Relaxed structures from a DFT study of Mn at the (21-31) twin boundary in hcp Ru

They can include metastable forms and reference structures, such as a clean host or a free molecule. Learned potentials proposed many of the starting structures, and made any amorphous part.

A periodic cell (MnRu167, net moment 1.9 μB), relaxed in r2SCAN with the first 24 atoms held:
168
Lattice="8.6692 6.1701 0 -6.474 6.1701 0 0 0 24.8674" pbc="T T T"
Ru -2.416 6.273 0.571
Ru 2.632 6.273 0.571
Ru 7.68 6.273 0.571
Ru -1.919 2.56 0.914
Ru 3.129 2.56 0.914
Ru 1.702 8.73 0.914
Ru -0.534 4.715 1.592
Ru 4.514 4.715 1.592
Ru 3.087 10.885 1.592
Ru 0.551 2.303 1.689
Ru -0.875 8.473 1.689
Ru 4.173 8.473 1.689
Ru -2.361 2.955 23.524
Ru 2.687 2.955 23.524
Ru -3.431 5.287 23.465
Ru 1.617 5.287 23.465
Ru 6.665 5.287 23.465
Ru 1.261 9.125 23.524
Ru 0.234 3.251 24.295
Ru -1.192 9.421 24.295
Ru 3.856 9.421 24.295
Ru -5.105 6.892 24.648
Ru -0.057 6.892 24.648
Ru 4.99 6.892 24.648
Ru -3.018 4.412 2.404
Ru 2.03 4.412 2.404
Ru 0.604 10.581 2.405
Ru -4.118 6.792 2.515
Ru 0.931 6.793 2.515
Ru 5.979 6.793 2.514
Ru -0.163 0.362 3.263
Ru -1.589 6.532 3.263
Ru 3.459 6.532 3.264
Ru -1.247 2.757 3.48
Ru 3.801 2.757 3.48
Ru 2.374 8.926 3.481
Ru 1.272 2.465 4.164
Ru -0.155 8.635 4.163
Ru 4.893 8.634 4.164
Ru -4.867 4.869 4.26
Ru 0.18 4.869 4.259
Ru 5.229 4.869 4.262
Ru -2.344 4.579 4.998
Ru 2.702 4.58 4.997
Ru 1.277 10.748 4.998
Ru -3.411 6.976 5.142
Ru 1.637 6.977 5.139
Ru 6.684 6.975 5.139
Ru 0.537 0.515 5.86
Ru -0.891 6.685 5.861
Ru 4.159 6.685 5.864
Ru -0.539 2.937 6.029
Ru -1.967 9.107 6.026
Ru 3.082 9.105 6.025
Ru 1.989 2.625 6.741
Ru 0.565 8.795 6.739
Ru 5.611 8.794 6.74
Ru -4.143 5.046 6.888
Ru 0.908 5.045 6.889
Ru 5.954 5.042 6.886
Ru -1.62 4.762 7.639
Ru 3.434 4.756 7.634
Ru 2.004 10.929 7.636
Ru 2.373 7.146 7.771
Ru -2.671 7.152 7.767
Ru 7.424 7.152 7.763
Ru -5.208 6.862 8.486
Ru -0.164 6.864 8.481
Ru 4.892 6.857 8.485
Ru 0.177 3.1 8.596
Ru -1.245 9.278 8.6
Ru 3.803 9.275 8.602
Ru -2.316 2.809 9.282
Ru 2.723 2.816 9.299
Ru 1.299 8.981 9.289
Ru -3.456 5.196 9.535
Ru 1.597 5.221 9.512
Ru 6.641 5.192 9.544
Ru -0.935 4.91 10.277
Ru 4.093 4.901 10.278
Ru 2.689 11.069 10.268
Ru -0.554 1.115 10.357
Ru -1.989 7.306 10.375
Ru 3.076 7.293 10.37
Mn 0.867 3.233 11.03
Ru -4.482 7.062 11.029
Ru 0.567 7.062 11.027
Ru 5.614 7.062 11.039
Ru -0.513 9.394 11.088
Ru 4.551 9.398 11.089
Ru -1.658 2.931 11.858
Ru 3.31 2.933 11.885
Ru 1.947 9.096 11.864
Ru 2.229 5.439 12.214
Ru -2.801 5.459 12.217
Ru 7.294 5.455 12.22
Ru -5.48 6.049 13.007
Ru -0.426 6.035 13.003
Ru 4.611 6.05 13.008
Ru 0.578 3.571 13.329
Ru -0.916 9.761 13.347
Ru 4.133 9.768 13.349
Ru -0.88 1.449 14.016
Ru -2.302 7.614 14.028
Ru 2.742 7.624 14.024
Ru -1.938 3.864 14.106
Ru 3.106 3.876 14.134
Ru 1.659 10.037 14.123
Ru 1.61 1.739 14.838
Ru 0.178 7.918 14.833
Ru 5.229 7.923 14.834
Ru -3.768 5.537 14.942
Ru 1.28 5.535 14.931
Ru 6.324 5.543 14.94
Ru -1.249 5.804 15.691
Ru 3.799 5.813 15.698
Ru 2.37 11.977 15.693
Ru -0.162 3.408 15.899
Ru -1.589 9.581 15.919
Ru 3.453 9.58 15.912
Ru -2.686 3.705 16.586
Ru 2.362 3.705 16.593
Ru 0.931 9.876 16.593
Ru -3.024 7.47 16.69
Ru 2.021 7.469 16.689
Ru 7.07 7.471 16.689
Ru 0.925 1.594 17.428
Ru -0.499 7.759 17.429
Ru 4.547 7.763 17.429
Ru -4.482 5.365 17.571
Ru 0.564 5.363 17.572
Ru 5.612 5.368 17.575
Ru -1.96 5.656 18.289
Ru 3.087 5.657 18.292
Ru 1.662 11.827 18.291
Ru -0.882 3.238 18.451
Ru 4.165 3.236 18.458
Ru 2.738 9.406 18.456
Ru -3.414 3.549 19.166
Ru 1.632 3.548 19.169
Ru 0.207 9.719 19.169
Ru -3.758 7.301 19.316
Ru 1.29 7.301 19.316
Ru 6.338 7.302 19.315
Ru 0.189 1.417 20.066
Ru -1.238 7.586 20.067
Ru 3.81 7.587 20.067
Ru -5.232 5.194 20.194
Ru -0.183 5.194 20.192
Ru 4.864 5.194 20.194
Ru -2.7 5.489 20.912
Ru 2.348 5.489 20.913
Ru 7.395 5.49 20.912
Ru -1.613 3.072 21.032
Ru 3.435 3.072 21.033
Ru 2.009 9.242 21.032
Ru 0.884 3.37 21.717
Ru -0.542 9.539 21.717
Ru 4.507 9.539 21.716
Ru -4.454 7.16 21.968
Ru 0.594 7.159 21.968
Ru 5.641 7.16 21.968
Ru -0.498 1.276 22.697
Ru -1.924 7.446 22.698
Ru 3.124 7.446 22.698
Ru -0.887 5.059 22.796
Ru 4.161 5.059 22.796
Ru 2.735 11.229 22.795

A periodic cell (MnRu167, net moment 2.2 μB), relaxed in r2SCAN with the first 24 atoms held:
168
Lattice="8.6692 6.1701 0 -6.474 6.1701 0 0 0 24.8674" pbc="T T T"
Ru -2.416 6.273 0.571
Ru 2.632 6.273 0.571
Ru 7.68 6.273 0.571
Ru -1.919 2.56 0.914
Ru 3.129 2.56 0.914
Ru 1.702 8.73 0.914
Ru -0.534 4.715 1.592
Ru 4.514 4.715 1.592
Ru 3.087 10.885 1.592
Ru 0.551 2.303 1.689
Ru -0.875 8.473 1.689
Ru 4.173 8.473 1.689
Ru -2.361 2.955 23.524
Ru 2.687 2.955 23.524
Ru -3.431 5.287 23.465
Ru 1.617 5.287 23.465
Ru 6.665 5.287 23.465
Ru 1.261 9.125 23.524
Ru 0.234 3.251 24.295
Ru -1.192 9.421 24.295
Ru 3.856 9.421 24.295
Ru -5.105 6.892 24.648
Ru -0.057 6.892 24.648
Ru 4.99 6.892 24.648
Ru -3.016 4.411 2.405
Ru 2.032 4.411 2.405
Ru 0.606 10.581 2.405
Ru -4.115 6.793 2.515
Ru 0.933 6.793 2.514
Ru 5.981 6.793 2.514
Ru -0.159 0.361 3.264
Ru -1.585 6.531 3.265
Ru 3.462 6.531 3.265
Ru -1.243 2.757 3.48
Ru 3.805 2.757 3.481
Ru 2.379 8.927 3.48
Ru 1.276 2.464 4.165
Ru -0.149 8.633 4.164
Ru 4.899 8.633 4.163
Ru -4.861 4.868 4.262
Ru 0.187 4.868 4.264
Ru 5.234 4.867 4.263
Ru -2.338 4.577 4.998
Ru 2.71 4.578 4.998
Ru 1.283 10.748 4.998
Ru -3.404 6.975 5.142
Ru 1.644 6.974 5.142
Ru 6.692 6.974 5.142
Ru 0.545 0.514 5.863
Ru -0.882 6.684 5.863
Ru 4.166 6.683 5.862
Ru -0.53 2.935 6.031
Ru -1.958 9.105 6.027
Ru 3.09 9.104 6.025
Ru 1.998 2.622 6.742
Ru 0.572 8.792 6.739
Ru 5.622 8.792 6.741
Ru -4.131 5.043 6.887
Ru 0.914 5.043 6.886
Ru 5.963 5.041 6.887
Ru -1.608 4.759 7.637
Ru 3.439 4.756 7.639
Ru 2.015 10.927 7.637
Ru 2.387 7.149 7.764
Ru -2.66 7.151 7.768
Ru 7.435 7.15 7.766
Ru -5.195 6.859 8.486
Ru -0.145 6.855 8.49
Ru 4.905 6.856 8.483
Ru 0.192 3.107 8.611
Ru -1.236 9.275 8.607
Ru 3.815 9.273 8.602
Ru -2.305 2.808 9.285
Ru 2.74 2.81 9.292
Ru 1.319 8.975 9.286
Ru -3.442 5.19 9.534
Ru 1.606 5.182 9.547
Ru 6.657 5.186 9.539
Ru -0.929 4.909 10.274
Ru 4.123 4.898 10.274
Ru 2.698 11.074 10.265
Ru -0.54 1.119 10.371
Ru -1.966 7.295 10.375
Ru 3.091 7.282 10.363
Ru -4.476 7.072 11.039
Ru 0.581 7.061 11.034
Ru 5.632 7.06 11.036
Ru 0.919 3.245 11.112
Ru -0.485 9.389 11.098
Ru 4.566 9.399 11.084
Ru -1.649 2.928 11.889
Ru 3.366 2.932 11.866
Ru 1.98 9.092 11.857
Ru 7.303 5.443 12.207
Ru -2.818 5.452 12.216
Ru 2.24 5.463 12.206
Ru -0.45 6.032 13.002
Ru -5.487 6.051 13.006
Ru 4.609 6.062 13.003
Ru -0.924 9.782 13.347
Mn 0.543 3.639 13.42
Ru 4.111 9.77 13.351
Ru -0.904 1.432 14.015
Ru -2.316 7.627 14.018
Ru 2.729 7.616 14.021
Ru -1.979 3.875 14.099
Ru 3.079 3.867 14.122
Ru 1.644 10.032 14.119
Ru 1.607 1.746 14.823
Ru 0.161 7.928 14.83
Ru 5.207 7.93 14.841
Ru -3.782 5.544 14.947
Ru 6.321 5.559 14.942
Ru 1.268 5.556 14.968
Ru -1.262 5.805 15.686
Ru 3.793 5.81 15.695
Ru 2.359 11.975 15.696
Ru -0.175 3.416 15.893
Ru -1.606 9.582 15.913
Ru 3.441 9.585 15.915
Ru -2.698 3.707 16.587
Ru 2.346 3.708 16.589
Ru 0.92 9.88 16.593
Ru -3.032 7.471 16.69
Ru 2.011 7.472 16.686
Ru 7.062 7.476 16.684
Ru 0.916 1.595 17.42
Ru -0.515 7.765 17.425
Ru 4.537 7.765 17.43
Ru -4.492 5.367 17.569
Ru 0.552 5.365 17.568
Ru 5.602 5.369 17.574
Ru -1.969 5.658 18.292
Ru 3.078 5.659 18.29
Ru 1.652 11.83 18.29
Ru -0.891 3.24 18.45
Ru 4.155 3.241 18.455
Ru 2.729 9.409 18.457
Ru -3.422 3.551 19.166
Ru 1.624 3.552 19.166
Ru 0.198 9.721 19.167
Ru -3.766 7.304 19.315
Ru 1.282 7.304 19.316
Ru 6.33 7.304 19.316
Ru 0.182 1.419 20.065
Ru -1.244 7.588 20.066
Ru 3.803 7.588 20.067
Ru -5.237 5.196 20.194
Ru -0.19 5.196 20.195
Ru 4.858 5.196 20.194
Ru -2.705 5.491 20.911
Ru 2.343 5.491 20.912
Ru 7.39 5.49 20.912
Ru -1.617 3.074 21.029
Ru 3.43 3.074 21.032
Ru 2.003 9.243 21.031
Ru 0.881 3.369 21.716
Ru -0.545 9.541 21.717
Ru 4.502 9.541 21.716
Ru -4.457 7.16 21.966
Ru 0.59 7.16 21.967
Ru 5.638 7.161 21.967
Ru -0.499 1.277 22.695
Ru -1.926 7.446 22.697
Ru 3.122 7.446 22.697
Ru -0.889 5.059 22.795
Ru 4.16 5.06 22.796
Ru 2.733 11.23 22.796

A periodic cell (MnRu167, net moment 2 μB), relaxed in r2SCAN with the first 24 atoms held:
168
Lattice="8.6692 6.1701 0 -6.474 6.1701 0 0 0 24.8674" pbc="T T T"
Ru -2.416 6.273 0.571
Ru 2.632 6.273 0.571
Ru 7.68 6.273 0.571
Ru -1.919 2.56 0.914
Ru 3.129 2.56 0.914
Ru 1.702 8.73 0.914
Ru -0.534 4.715 1.592
Ru 4.514 4.715 1.592
Ru 3.087 10.885 1.592
Ru 0.551 2.303 1.689
Ru -0.875 8.473 1.689
Ru 4.173 8.473 1.689
Ru -2.361 2.955 23.524
Ru 2.687 2.955 23.524
Ru -3.431 5.287 23.465
Ru 1.617 5.287 23.465
Ru 6.665 5.287 23.465
Ru 1.261 9.125 23.524
Ru 0.234 3.251 24.295
Ru -1.192 9.421 24.295
Ru 3.856 9.421 24.295
Ru -5.105 6.892 24.648
Ru -0.057 6.892 24.648
Ru 4.99 6.892 24.648
Ru -3.018 4.411 2.404
Ru 2.031 4.411 2.405
Ru 0.604 10.58 2.405
Ru -4.117 6.792 2.514
Ru 0.931 6.792 2.515
Ru 5.978 6.792 2.514
Ru -0.162 0.36 3.263
Ru -1.589 6.53 3.264
Ru 3.459 6.53 3.264
Ru -1.247 2.755 3.48
Ru 3.801 2.756 3.481
Ru 2.375 8.925 3.48
Ru 1.273 2.462 4.163
Ru -0.154 8.632 4.165
Ru 4.894 8.632 4.163
Ru -4.866 4.866 4.261
Ru 0.182 4.866 4.26
Ru 5.229 4.866 4.262
Ru -2.344 4.576 4.997
Ru 2.704 4.576 5.001
Ru 1.278 10.746 4.998
Ru -3.409 6.973 5.142
Ru 1.638 6.973 5.141
Ru 6.685 6.972 5.14
Ru 0.538 0.511 5.861
Ru -0.888 6.681 5.862
Ru 4.159 6.681 5.863
Ru -0.538 2.932 6.024
Ru -1.964 9.102 6.028
Ru 3.082 9.102 6.026
Ru 1.993 2.62 6.742
Ru 0.564 8.79 6.74
Ru 5.612 8.789 6.739
Ru -4.141 5.038 6.885
Ru 0.909 5.039 6.889
Ru 5.955 5.038 6.888
Ru -1.618 4.756 7.634
Ru 3.433 4.755 7.639
Ru 2.005 10.923 7.638
Ru -2.671 7.149 7.769
Ru 2.376 7.148 7.766
Ru 7.423 7.146 7.763
Ru 4.892 6.849 8.487
Ru -5.204 6.851 8.48
Ru -0.158 6.855 8.485
Ru 0.181 3.099 8.594
Ru -1.246 9.272 8.607
Ru 3.803 9.267 8.603
Ru -2.316 2.805 9.288
Ru 2.733 2.805 9.298
Ru 1.302 8.974 9.292
Ru -3.452 5.185 9.533
Ru 1.595 5.184 9.529
Ru 6.639 5.18 9.544
Ru -0.938 4.909 10.26
Ru 4.102 4.894 10.292
Ru 2.685 11.068 10.266
Ru -0.549 1.112 10.357
Ru -1.98 7.294 10.378
Ru 3.076 7.284 10.367
Ru -4.486 7.051 11.03
Ru 0.568 7.061 11.03
Ru 5.617 7.06 11.035
Ru 0.907 3.226 11.074
Ru -0.517 9.385 11.107
Ru 4.55 9.395 11.088
Ru -1.659 2.919 11.867
Ru 3.32 2.921 11.922
Ru 1.955 9.09 11.863
Ru -2.795 5.448 12.213
Ru 7.299 5.46 12.216
Ru 2.226 5.456 12.252
Ru -5.479 6.056 13.004
Ru -0.422 6.054 13.012
Ru 4.598 6.05 13.004
Ru 0.526 3.603 13.346
Ru -0.914 9.79 13.357
Ru 4.131 9.777 13.351
Ru -0.88 1.455 14.025
Ru -2.294 7.626 14.03
Ru 2.738 7.625 14.031
Ru -1.955 3.874 14.121
Mn 3.108 3.899 14.142
Ru 1.658 10.041 14.12
Ru 1.608 1.758 14.834
Ru 0.174 7.93 14.835
Ru 5.226 7.928 14.83
Ru -3.766 5.549 14.941
Ru 1.274 5.551 14.941
Ru 6.319 5.553 14.943
Ru -1.251 5.807 15.7
Ru 3.798 5.828 15.706
Ru 2.371 11.989 15.689
Ru -0.163 3.415 15.91
Ru -1.587 9.58 15.907
Ru 3.447 9.591 15.912
Ru -2.689 3.714 16.59
Ru 2.354 3.708 16.592
Ru 0.933 9.884 16.595
Ru -3.028 7.482 16.683
Ru 2.019 7.48 16.694
Ru 7.069 7.478 16.69
Ru 0.927 1.599 17.425
Ru -0.5 7.763 17.431
Ru 4.543 7.763 17.424
Ru -4.486 5.372 17.573
Ru 0.56 5.372 17.574
Ru 5.613 5.37 17.575
Ru -1.964 5.663 18.29
Ru 3.089 5.662 18.287
Ru 1.66 11.832 18.291
Ru -0.884 3.242 18.455
Ru 4.164 3.241 18.454
Ru 2.739 9.412 18.457
Ru -3.417 3.553 19.168
Ru 1.636 3.555 19.16
Ru 0.205 9.724 19.168
Ru -3.758 7.306 19.316
Ru 1.289 7.305 19.318
Ru 6.337 7.306 19.314
Ru 0.187 1.42 20.067
Ru -1.239 7.59 20.067
Ru 3.81 7.59 20.068
Ru -5.232 5.198 20.194
Ru -0.185 5.197 20.193
Ru 4.863 5.197 20.195
Ru -2.701 5.492 20.913
Ru 2.347 5.492 20.914
Ru 7.395 5.493 20.912
Ru -1.613 3.075 21.032
Ru 3.434 3.075 21.032
Ru 2.008 9.245 21.033
Ru 0.884 3.372 21.716
Ru -0.543 9.541 21.718
Ru 4.506 9.541 21.716
Ru -4.455 7.162 21.967
Ru 0.593 7.162 21.968
Ru 5.641 7.161 21.968
Ru -0.497 1.278 22.696
Ru -1.924 7.446 22.697
Ru 3.124 7.447 22.697
Ru -0.887 5.06 22.796
Ru 4.161 5.06 22.797
Ru 2.735 11.23 22.796

A periodic cell (MnRu167, net moment 1.7 μB), relaxed in r2SCAN with the first 24 atoms held:
168
Lattice="8.6692 6.1701 0 -6.474 6.1701 0 0 0 24.8674" pbc="T T T"
Ru -2.416 6.273 0.571
Ru 2.632 6.273 0.571
Ru 7.68 6.273 0.571
Ru -1.919 2.56 0.914
Ru 3.129 2.56 0.914
Ru 1.702 8.73 0.914
Ru -0.534 4.715 1.592
Ru 4.514 4.715 1.592
Ru 3.087 10.885 1.592
Ru 0.551 2.303 1.689
Ru -0.875 8.473 1.689
Ru 4.173 8.473 1.689
Ru -2.361 2.955 23.524
Ru 2.687 2.955 23.524
Ru -3.431 5.287 23.465
Ru 1.617 5.287 23.465
Ru 6.665 5.287 23.465
Ru 1.261 9.125 23.524
Ru 0.234 3.251 24.295
Ru -1.192 9.421 24.295
Ru 3.856 9.421 24.295
Ru -5.105 6.892 24.648
Ru -0.057 6.892 24.648
Ru 4.99 6.892 24.648
Ru -3.015 4.409 2.405
Ru 2.033 4.409 2.405
Ru 0.607 10.58 2.406
Ru -4.113 6.791 2.514
Ru 0.935 6.791 2.514
Ru 5.982 6.791 2.515
Ru -0.157 0.359 3.264
Ru -1.583 6.528 3.264
Ru 3.465 6.528 3.265
Ru -1.241 2.754 3.481
Ru 3.807 2.753 3.481
Ru 2.381 8.923 3.48
Ru 1.279 2.459 4.161
Ru -0.146 8.629 4.164
Ru 4.901 8.629 4.163
Ru -4.859 4.864 4.261
Ru 0.189 4.864 4.262
Ru 5.237 4.863 4.262
Ru -2.334 4.573 5
Ru 2.714 4.574 4.997
Ru 1.287 10.742 4.998
Ru -3.4 6.969 5.14
Ru 1.647 6.969 5.141
Ru 6.696 6.969 5.143
Ru 0.551 0.506 5.872
Ru -0.878 6.68 5.863
Ru 4.169 6.677 5.862
Ru -0.527 2.928 6.025
Ru -1.954 9.099 6.026
Ru 3.095 9.097 6.026
Ru 2.005 2.616 6.736
Ru 0.577 8.785 6.739
Ru 5.626 8.784 6.741
Ru -4.125 5.03 6.887
Ru 0.919 5.036 6.887
Ru 5.967 5.034 6.886
Ru -1.597 4.749 7.635
Ru 3.445 4.746 7.641
Ru 2.022 10.922 7.637
Ru -2.659 7.143 7.766
Ru 2.392 7.143 7.765
Ru 7.436 7.138 7.768
Ru -0.14 6.846 8.484
Ru 4.908 6.845 8.483
Ru -5.188 6.853 8.462
Ru 0.202 3.095 8.601
Ru -1.227 9.265 8.607
Ru 3.82 9.266 8.605
Ru -2.297 2.796 9.29
Ru 2.743 2.793 9.28
Ru 1.327 8.975 9.291
Ru -3.421 5.174 9.536
Ru 1.61 5.174 9.541
Ru 6.661 5.177 9.535
Ru -0.931 4.897 10.283
Ru 4.122 4.889 10.277
Ru 2.708 11.077 10.283
Ru -0.516 1.111 10.393
Ru -1.957 7.279 10.367
Ru 3.092 7.279 10.363
Mn -4.447 7.074 11.013
Ru 0.584 7.055 11.03
Ru 5.632 7.052 11.029
Ru 0.932 3.205 11.09
Ru -0.483 9.387 11.098
Ru 4.567 9.387 11.088
Ru -1.657 2.913 11.864
Ru 3.376 2.911 11.86
Ru 1.973 9.087 11.862
Ru 7.288 5.442 12.207
Ru -2.842 5.459 12.218
Ru 2.248 5.455 12.214
Ru -5.505 6.063 12.984
Ru -0.462 6.075 12.998
Ru 4.6 6.073 13.003
Ru 0.492 3.626 13.348
Ru -0.941 9.79 13.347
Ru 4.113 9.795 13.348
Ru -0.899 1.469 14.023
Ru -2.323 7.635 14.029
Ru 2.726 7.633 14.028
Ru -1.981 3.881 14.117
Ru 3.065 3.877 14.121
Ru 1.64 10.048 14.117
Ru 1.588 1.767 14.829
Ru 0.161 7.942 14.833
Ru 5.209 7.938 14.835
Ru -3.787 5.56 14.935
Ru 1.257 5.563 14.942
Ru 6.306 5.559 14.944
Ru -1.271 5.818 15.695
Ru 3.777 5.818 15.696
Ru 2.354 11.992 15.686
Ru -0.186 3.423 15.908
Ru -1.612 9.593 15.911
Ru 3.438 9.593 15.908
Ru -2.705 3.719 16.589
Ru 2.341 3.719 16.591
Ru 0.916 9.888 16.591
Ru -3.042 7.483 16.692
Ru 2.006 7.484 16.692
Ru 7.055 7.483 16.69
Ru 0.91 1.603 17.426
Ru -0.516 7.774 17.426
Ru 4.531 7.774 17.427
Ru -4.499 5.377 17.572
Ru 0.548 5.377 17.573
Ru 5.597 5.377 17.572
Ru -1.974 5.666 18.29
Ru 3.074 5.666 18.29
Ru 1.649 11.836 18.288
Ru -0.896 3.246 18.455
Ru 4.152 3.246 18.456
Ru 2.725 9.417 18.456
Ru -3.426 3.557 19.168
Ru 1.621 3.557 19.167
Ru 0.195 9.728 19.167
Ru -3.769 7.309 19.316
Ru 1.279 7.309 19.316
Ru 6.327 7.31 19.315
Ru 0.179 1.423 20.066
Ru -1.247 7.593 20.066
Ru 3.801 7.593 20.067
Ru -5.24 5.201 20.193
Ru -0.193 5.2 20.194
Ru 4.855 5.2 20.194
Ru -2.707 5.494 20.912
Ru 2.34 5.494 20.912
Ru 7.388 5.495 20.912
Ru -1.62 3.078 21.032
Ru 3.428 3.078 21.032
Ru 2.002 9.248 21.032
Ru 0.879 3.373 21.717
Ru -0.547 9.543 21.717
Ru 4.501 9.543 21.717
Ru -4.459 7.163 21.968
Ru 0.589 7.163 21.968
Ru 5.636 7.163 21.968
Ru -0.501 1.278 22.697
Ru -1.927 7.448 22.696
Ru 3.121 7.448 22.696
Ru -0.889 5.061 22.796
Ru 4.159 5.061 22.795
Ru 2.732 11.231 22.796

A periodic cell (MnRu167, net moment 2.2 μB), relaxed in r2SCAN with the first 24 atoms held:
168
Lattice="8.6692 6.1701 0 -6.474 6.1701 0 0 0 24.8674" pbc="T T T"
Ru -2.416 6.273 0.571
Ru 2.632 6.273 0.571
Ru 7.68 6.273 0.571
Ru -1.919 2.56 0.914
Ru 3.129 2.56 0.914
Ru 1.702 8.73 0.914
Ru -0.534 4.715 1.592
Ru 4.514 4.715 1.592
Ru 3.087 10.885 1.592
Ru 0.551 2.303 1.689
Ru -0.875 8.473 1.689
Ru 4.173 8.473 1.689
Ru -2.361 2.955 23.524
Ru 2.687 2.955 23.524
Ru -3.431 5.287 23.465
Ru 1.617 5.287 23.465
Ru 6.665 5.287 23.465
Ru 1.261 9.125 23.524
Ru 0.234 3.251 24.295
Ru -1.192 9.421 24.295
Ru 3.856 9.421 24.295
Ru -5.105 6.892 24.648
Ru -0.057 6.892 24.648
Ru 4.99 6.892 24.648
Ru -3.016 4.411 2.404
Ru 2.032 4.411 2.404
Ru 0.605 10.581 2.404
Ru -4.115 6.793 2.514
Ru 0.933 6.793 2.514
Ru 5.981 6.793 2.515
Ru -0.159 0.361 3.264
Ru -1.586 6.531 3.264
Ru 3.462 6.531 3.264
Ru -1.243 2.757 3.48
Ru 3.804 2.756 3.48
Ru 2.378 8.927 3.48
Ru 1.277 2.463 4.163
Ru -0.15 8.633 4.163
Ru 4.898 8.633 4.163
Ru -4.862 4.867 4.261
Ru 0.186 4.867 4.261
Ru 5.233 4.867 4.261
Ru -2.339 4.577 4.997
Ru 2.709 4.577 4.997
Ru 1.283 10.748 4.998
Ru -3.405 6.974 5.141
Ru 1.643 6.973 5.141
Ru 6.691 6.973 5.141
Ru 0.544 0.513 5.861
Ru -0.883 6.683 5.862
Ru 4.165 6.682 5.861
Ru -0.532 2.933 6.025
Ru -1.958 9.104 6.026
Ru 3.09 9.104 6.025
Ru 1.997 2.622 6.74
Ru 0.572 8.792 6.739
Ru 5.62 8.792 6.739
Ru -4.133 5.041 6.886
Ru 0.915 5.041 6.886
Ru 5.962 5.04 6.886
Ru -1.608 4.756 7.635
Ru 3.439 4.756 7.637
Ru 2.014 10.926 7.636
Ru 2.386 7.149 7.765
Ru -2.662 7.15 7.766
Ru 7.434 7.15 7.764
Ru -5.194 6.855 8.483
Ru -0.148 6.855 8.484
Ru 4.902 6.855 8.483
Ru 0.192 3.103 8.607
Ru -1.235 9.273 8.603
Ru 3.814 9.272 8.603
Ru -2.305 2.807 9.287
Ru 2.737 2.808 9.291
Ru 1.317 8.975 9.287
Ru -3.442 5.186 9.536
Ru 1.606 5.189 9.539
Ru 6.655 5.187 9.537
Ru -0.927 4.904 10.266
Ru 4.123 4.901 10.266
Ru 2.695 11.072 10.269
Ru -0.536 1.118 10.363
Ru -1.965 7.287 10.367
Ru 3.084 7.287 10.365
Ru -4.472 7.065 11.034
Ru 0.575 7.06 11.038
Ru 5.628 7.062 11.033
Ru 0.931 3.24 11.101
Ru -0.491 9.395 11.092
Ru 4.559 9.396 11.091
Ru -1.652 2.922 11.87
Ru 3.385 2.924 11.867
Ru 1.963 9.095 11.863
Ru -2.803 5.448 12.219
Ru 2.252 5.456 12.215
Ru 7.302 5.461 12.222
Ru -5.477 6.049 13.005
Ru -0.434 6.045 13.012
Ru 4.614 6.063 13.003
Ru -0.926 9.782 13.349
Ru 0.516 3.564 13.389
Ru 4.125 9.773 13.352
Ru -0.892 1.443 14.027
Ru -2.308 7.629 14.018
Ru 2.727 7.615 14.028
Ru -1.96 3.866 14.129
Ru 3.08 3.869 14.127
Ru 1.655 10.035 14.126
Ru 1.607 1.746 14.841
Ru 0.164 7.928 14.833
Ru 5.215 7.926 14.839
Ru 6.315 5.546 14.945
Ru 1.274 5.551 14.938
Ru -3.769 5.536 14.954
Ru -1.267 5.812 15.695
Ru 3.785 5.81 15.698
Ru 2.357 11.983 15.697
Mn -0.181 3.413 15.935
Ru -1.599 9.583 15.914
Ru 3.442 9.589 15.915
Ru -2.71 3.719 16.588
Ru 2.355 3.702 16.596
Ru 0.923 9.88 16.596
Ru -3.041 7.482 16.69
Ru 2.013 7.471 16.69
Ru 7.055 7.47 16.687
Ru 0.929 1.594 17.424
Ru -0.509 7.767 17.429
Ru 4.535 7.768 17.43
Ru -4.495 5.369 17.577
Ru 0.551 5.373 17.577
Ru 5.607 5.376 17.572
Ru -1.965 5.657 18.29
Ru 3.083 5.659 18.292
Ru 1.653 11.832 18.294
Ru -0.889 3.243 18.46
Ru 4.156 3.242 18.459
Ru 2.732 9.41 18.459
Ru -3.422 3.551 19.169
Ru 1.623 3.552 19.164
Ru 0.201 9.721 19.17
Ru -3.761 7.302 19.318
Ru 1.284 7.298 19.31
Ru 6.333 7.305 19.315
Ru 0.183 1.418 20.068
Ru -1.247 7.591 20.065
Ru 3.804 7.588 20.07
Ru -5.238 5.197 20.194
Ru -0.188 5.195 20.195
Ru 4.859 5.196 20.197
Ru -2.704 5.49 20.915
Ru 2.343 5.49 20.913
Ru 7.39 5.491 20.913
Ru -1.615 3.074 21.03
Ru 3.43 3.075 21.031
Ru 2.004 9.243 21.032
Ru 0.882 3.371 21.718
Ru -0.546 9.54 21.718
Ru 4.503 9.54 21.717
Ru -4.457 7.161 21.97
Ru 0.591 7.162 21.969
Ru 5.638 7.16 21.971
Ru -0.499 1.277 22.698
Ru -1.925 7.446 22.698
Ru 3.121 7.446 22.697
Ru -0.888 5.061 22.798
Ru 4.16 5.06 22.797
Ru 2.733 11.23 22.797
